Simulation summary

r2SCAN meta-GGA predicts that a neutral Mg antisite on the Ni site in MgNi$_{4}$Al$_{8}$ [C2/m, No. 12] (supercell of 26 atoms) has an average outward movement of the atoms coordinating the defect site of 0.084 Å and a greatest distance moved by any host atom of 0.134 Å. r2SCAN meta-GGA predicts that a neutral Cd vacancy in CdZn2O3 [Cc] (36-atom cell) has an average outward movement of the atoms coordinating the defect site of 0.136 Å and a greatest distance moved by any host atom of 0.205 Å. r2SCAN meta-GGA gives a neutral Pd vacancy (site 2 of 5) in NbPd14Al [P4/mmm] (32-atom cell) an average outward movement of the atoms coordinating the defect site of -0.019 Å and a greatest distance moved by any host atom of 0.032 Å. HSE06 hybrid DFT predicts that a neutral S-site vacancy (site 1 of 7) in MgCd$_{2}$Zn$_{4}$S$_{7}$ [Cm, No. 8] (supercell of 28 atoms) has an average outward movement of the atoms coordinating the defect site of -0.140 Å and a greatest distance moved by any host atom of 0.569 Å. r2SCAN meta-GGA gives a neutral Zr-site vacancy in Li$_{2}$MgZrSe$_{4}$ [P2/m, No. 10] (supercell of 32 atoms) an average outward movement of the atoms coordinating the defect site of 0.067 Å and a greatest distance moved by any host atom of 0.130 Å. r2SCAN meta-GGA predicts that a neutral Cd-site vacancy (site 1 of 3) in Cd$_{3}$Zn$_{2}$S$_{2}$Te$_{3}$ [Imm2, No. 44] (supercell of 30 atoms) has an average outward movement of the atoms coordinating the defect site of -0.338 Å and a greatest distance moved by any host atom of 0.729 Å. DFT (PBEsol) gives a neutral Cd antisite on the Te site (site 7 of 7) in Cd$_{6}$ZnTe$_{7}$ [R3m, No. 160] (supercell of 42 atoms) an average outward movement of the atoms coordinating the defect site of 0.014 Å and a greatest distance moved by any host atom of 0.174 Å. r2SCAN+D3(BJ) gives a neutral S antisite on the Sn site (site 3 of 3) in Sn$_{3}$GeSSe$_{7}$ [P3m1, No. 156] (supercell of 48 atoms) an average outward movement of the atoms coordinating the defect site of -0.087 Å and a greatest distance moved by any host atom of 0.089 Å.